Within HSE06, HgPbSe2 (P-3m1) (remark: doubtful: it includes the strain energy of another functional's geometry) is found to have a ΔE relative to P3m1 of 108.0 meV/atom.

Within WC, SiSn (Pm-3m) (remark: doubtful: it includes the strain energy of another functional's geometry) is found to have a ΔE relative to P3m1 of 249.2 meV/atom.

Within rVV10, zinc-blende ZnS (F-43m) is found to have a ΔE relative to P3m1 of -1.08 meV/atom.

B4 MgS (initial structure: wurtzite) was studied in r²SCAN+D4, where its ΔE relative to P3m1 equals -6.62 meV/atom.